DFT results

* Ba₃Zn₂In₂ (C2/m, No. 12): r²SCAN density of states at the Fermi level 0.54 per eV per atom
* La₂Nb₂N₅ (C2/m, No. 12): r²SCAN density of states at the Fermi level 0.17 per eV per atom